At the PBEsol ΔSCF on r²SCAN+rVV10 geometries level, a Mg atom (in HMgO; bonded to O, and to 3 O of the surface) of the adsorbed product of the step O-Mg(C5H5)* + H2O → O-Mg(OH)* + CpH (earlier: MgCp2 binds at O-H and loses Cp as CpH) on MgO(111) after surface hydroxylation, with 13.1 OH/nm² in bridging positions (surface concentration Γ = 1.09 nm⁻²) (remark: its lab check passed, but had no case like this; the product may have lower forms) shows a Mg 2p3/2 BE shift from the substrate signal of 0.89 eV.